Simulation summary

HSE06 run on ordered In₁.₅Al₀.₅O₃ (Cmc2₁), in the unit cell of Lu₃AlO₆ (remark: doubtful: the result may have an error that comes from the set-up or the analysis) finished: average distance from the In site to its 7 nearest neighbors = 2.358 Å
r2SCAN run on Sr₂Mg₂ZnIn₃Si₄ (Cm) finished: average distance from the In site to its 7 nearest neighbors = 2.882 Å